## Sm2OS2 (10-2) surface (P21/c)
the study of adsorption in HSE06+D4 (starting from r2SCAN's structures) results
E_ads of CO (HSE06+D4): -0.49 eV

## NiLaSi2 (111) surface (Cmcm), NSP calculation
DFT (r2SCAN) results
specific surface energy: 1.32 J/m^2

## Sc2CSe (Fd-3m)
DFT (r2SCAN) results
modulus of rigidity: 88 GPa
elastic modulus (E): 214 GPa

## Be3BPON4 (P21)
r2SCAN+rVV10 results
cell volume per atom: 7.2 Å^3/atom

## olivine-type MnCaGeO4
r2SCAN+U results
cell volume per atom: 12.7 Å^3/atom

## Pt2Pd4Ni (I4/mmm)
DFT (r2SCAN) results
cell volume per atom: 14.5 Å^3/atom

## Be2Y2SiO7 (P21)
DFT (r2SCAN) results
ΔHf: -3.41 eV atom⁻¹

## GaBiS3 (Ama2)
r2SCAN+rVV10 results
cell volume per atom: 25.5 Å^3/atom

## Ba5Sb3 (P63/mcm)
hybrid DFT (HSE06) results
theoretical bandgap: 0.33 eV

## Ta5WCrC5 (I4mm)
DFT (r2SCAN) results
net magnetic moment μ: 0.00 μB/atom

## PtZn3 (Pmmn), (101) surface
DFT (r2SCAN) results
work function φ: 4.14 eV

## NbV7O20 (P1), interstitial Cu
DFT (r2SCAN) results
single-atom copper binding energy in the host: -0.10 eV
excess volume of the cell with one added Cu atom over the pristine cell: 3.0 Å^3
ΔM_tot of the cell on adding one Cu atom: 3 Bohr magnetons

## Sc6Hf4C8Bi (P2/m)
DFT (r2SCAN) results
crystallographic density Dx: 7.67 g cm⁻³
formation energy with respect to competing phases: 35 meV per atom
cohesive energy: 6.76 eV atom⁻¹
density of states at the Fermi level: 0.18 per eV per atom

## Ta2Hf7N9 (Fm-3m)
DFT (r2SCAN) results
net magnetic moment μ: 0.00 μB/atom

## Nb2BiS4 (C2/m)
r2SCAN+rVV10 results
crystallographic density Dx: 5.67 g cm⁻³
formation energy with respect to competing phases: 8 meV per atom
cohesive energy: 5.16 eV atom⁻¹
density of states at the Fermi level: 0.48 per eV per atom

## TiMn2Si4O12 (P-1), compare: mixture
PBEsol against the same mixture relaxed again results
PBEsol decomposition energy ΔE_decomp (compound minus competing-phase mixture): 46 meV per atom

## Ir2RuZr (110) surface (P4/mmm)
DFT (r2SCAN) results
specific surface energy: 2.66 J/m^2

## Pm2Sn2O7 (Fd-3m)
r2SCAN+rVV10 results
bulk modulus: 187 GPa

## In8NiTe6 (Fm-3m)
DFT (r2SCAN) results
bulk modulus: 37 GPa

## In2ScAg3Te6 (I-42d)
r2SCAN+rVV10 results
cell volume per atom: 33.5 Å^3/atom

## Hf8AuC4SeBr7 (P3m1)
DFT (PBEsol) results
cell volume per atom: 20.4 Å^3/atom

## BeZn23S23 (P1)
DFT (LDA) results
ΔHf: -0.80 eV atom⁻¹

## Zn7Ni8MnC32N32 (P-42m)
DFT (r2SCAN) results
crystallographic density Dx: 2.11 g cm⁻³
formation energy with respect to competing phases: 242 meV per atom
cohesive energy: 5.43 eV atom⁻¹

## Na2SO3 (P-3)
DFT (r2SCAN) results
net magnetic moment μ: 0.00 μB/atom